WNiB (Pnma); r2SCAN; Re(ε) at 633 nm 6.9; imaginary part of the relative permittivity at 633 nm 29
HfTa5B4 (hafnium tantalum boride) (#83); r2SCAN; Re(ε) at 633 nm 9.3; imaginary part of the relative permittivity at 633 nm 20
MoAl6 (Cmcm); r2SCAN; Re(ε) at 633 nm 16; imaginary part of the relative permittivity at 633 nm 27
intermetallic Ca8RhIn2 (#12); r2SCAN; Re(ε) at 633 nm -5.7; imaginary part of the relative permittivity at 633 nm 14
intermetallic Ti2AgAl (#123); r2SCAN; Re(ε) at 633 nm 0.78; imaginary part of the relative permittivity at 633 nm 19
intermetallic LaIn2Ga (#123); r2SCAN; Re(ε) at 633 nm -20; imaginary part of the relative permittivity at 633 nm 25
Ti3TaGa2C2 (P3m1); r2SCAN; Re(ε) at 633 nm 5.6; imaginary part of the relative permittivity at 633 nm 20
NbMn4Zn (F-43m); r2SCAN; Re(ε) at 633 nm -5.7; imaginary part of the relative permittivity at 633 nm 35
Pt5AlP (platinum aluminum phosphide) (#123); r2SCAN; Re(ε) at 633 nm 2.5; imaginary part of the relative permittivity at 633 nm 36
dhcp elemental gadolinium; r2SCAN; Re(ε) at 633 nm 0.14; imaginary part of the relative permittivity at 633 nm 16
intermetallic ZrIr4Zn2Ga (#123); r2SCAN; Re(ε) at 633 nm 10; imaginary part of the relative permittivity at 633 nm 16
YPdSb (P63mc); r2SCAN; Re(ε) at 633 nm 18; imaginary part of the relative permittivity at 633 nm 14
intermetallic BaInSn6 (#38); r2SCAN; Re(ε) at 633 nm -18; imaginary part of the relative permittivity at 633 nm 24
intermetallic Sc2RhIrIn4 (#38); r2SCAN; Re(ε) at 633 nm 4.1; imaginary part of the relative permittivity at 633 nm 24
CsPdH3 (cesium palladium hydride) (#194); r2SCAN; Re(ε) at 633 nm 0.54; imaginary part of the relative permittivity at 633 nm 0.32
intermetallic Ca2RuGa6 (#164); r2SCAN; Re(ε) at 633 nm -9.0; imaginary part of the relative permittivity at 633 nm 23
LiSrPd (P4/nmm); r2SCAN; Re(ε) at 633 nm -3.0; imaginary part of the relative permittivity at 633 nm 11
ZrTiCu2Ge4 (zirconium titanium copper germanide) (#99); r2SCAN; Re(ε) at 633 nm 4.3; imaginary part of the relative permittivity at 633 nm 25
intermetallic Mg4PdIn3 (#123); r2SCAN; Re(ε) at 633 nm -24; imaginary part of the relative permittivity at 633 nm 16
intermetallic LaYPtAg (#216); r2SCAN; Re(ε) at 633 nm -0.54; imaginary part of the relative permittivity at 633 nm 7.2
Pr2Rh3Ge (praseodymium rhodium germanide) (#166); r2SCAN; Re(ε) at 633 nm -2.1; imaginary part of the relative permittivity at 633 nm 25
intermetallic NbPdCu2 (#59); r2SCAN; Re(ε) at 633 nm 4.1; imaginary part of the relative permittivity at 633 nm 26
Y3Se2S (P-3m1); r2SCAN; Re(ε) at 633 nm -5.9; imaginary part of the relative permittivity at 633 nm 2.3
intermetallic SrCa4Mg2 (#65); r2SCAN; Re(ε) at 633 nm -8.4; imaginary part of the relative permittivity at 633 nm 3.8
intermetallic Sc2Ir2Zn (#71); r2SCAN; Re(ε) at 633 nm 2.3; imaginary part of the relative permittivity at 633 nm 16
Ti4Rh7Ge6 (titanium rhodium germanide) (#229); r2SCAN; Re(ε) at 633 nm 12; imaginary part of the relative permittivity at 633 nm 25
intermetallic BaSrAg5Al5 (#38); r2SCAN; Re(ε) at 633 nm -2.4; imaginary part of the relative permittivity at 633 nm 24
Ba3Zn4Ge4 (barium zinc germanide) (#71); r2SCAN; Re(ε) at 633 nm 10; imaginary part of the relative permittivity at 633 nm 19
intermetallic Mg3Ir3Ga2 (#71); r2SCAN; Re(ε) at 633 nm -2.9; imaginary part of the relative permittivity at 633 nm 13
intermetallic ScRhIrAl (#216); r2SCAN; Re(ε) at 633 nm -6.2; imaginary part of the relative permittivity at 633 nm 17
PaPuSe4 (P4/mmm); r²SCAN+rVV10; Re(ε) at 633 nm 14; imaginary part of the relative permittivity at 633 nm 12
La6InBi (P4/mmm); r2SCAN; Re(ε) at 633 nm -11; imaginary part of the relative permittivity at 633 nm 17